Simulation summary

compound  case  functional  remark  result
gas-phase reaction Ru(chd)(CO)2 + Si(OH)3(Si(OH)3) → Ru(Si(OH)3)2(chd)(CO)2  second reactant: a molecular model of an oxygen vacancy, which is an Si-Si bond; surface modeled: silica; chd: 1,3-cyclohexadiene  PBE0-D3(BJ)//ωB97X-D3(BJ)  not checked against measurements  Δ_rH(298 K) -179.4 kJ mol⁻¹
gas-phase reaction Mo(NEtMe)6 → MoH(NEtMe)5 + MeN=CHMe  -  ωB97M-V//PBE0-D3(BJ)  not checked against measurements  ΔH_rxn at 298 K 99.7 kJ mol⁻¹; Gibbs free energy change of the reaction at 298 K and 1 bar 33 kJ mol⁻¹; Gibbs free energy change of the reaction at 500 K and 1 bar -12 kJ mol⁻¹; Gibbs free energy change of the reaction at 700 K and 1 bar -56 kJ mol⁻¹
gas-phase reaction BCl2(OEt) → BCl2(OH) + C2H4  -  ωB97M(2)//PBE0-D3(BJ)  not checked against measurements  ΔH_rxn at 298 K 65.6 kJ mol⁻¹
gas-phase reaction SiCl2I2 → SiCl2I + I  -  CCSD(T)//PBE0-D3(BJ)  -  Δ_rH(298 K) 289.5 kJ mol⁻¹
gas-phase reaction Al(acac)Cl2 → Al(CH3C(O)CHC(CH2)O)Cl + HCl  acac: acetylacetonate  RPBE//PBE0-D3(BJ)  not checked against measurements  Δ_rH(298 K) 269.9 kJ mol⁻¹
the gas-phase ligand exchange SiBr4 + Al(CH3)3 → SiBr3CH3 + Al(CH3)2Br  -  r²SCAN-D4//ωB97X-D3(BJ)  not checked against measurements  Δ_rH(298 K) -111.8 kJ mol⁻¹
gas-phase reaction cyclo[CH(CH(CH3)2)CH2CH2CH(CH3)CH2CH2] → cyclo[CH(CH3)CH2CH2CHCH2CH2] + CH3CHCH3  -  optB88-vdW//PBE0-D3(BJ)  not checked against measurements  Δ_rH(298 K) 321.7 kJ mol⁻¹
gas-phase reaction IrI3 + SiH4 → IrHI2 + SiH3I  -  CCSD(T)//PBE0-D3(BJ)  not checked against measurements; a ground state's spin is unsure; the program warned about an electronic state  ΔH_rxn at 298 K -38.5 kJ mol⁻¹